[rev-vdW-DF2] Ru(CH2CHCHCH)(PhEt) adsorbed on Ru(0001), PhEt: ethylbenzene: minimum Ru-Ru bond length between adsorbate and surface = 2.57 Å, shortest adsorbate-to-substrate C–Ru bond distance = 2.10 Å, shortest adsorbate-to-substrate H–Ru bond distance = 1.94 Å, longest intra-adsorbate C-C bond length = 1.52 Å, r_max(Ru–C), adsorbate-internal bonds = 2.30 Å, C–H bond length in the adsorbate = 1.16 Å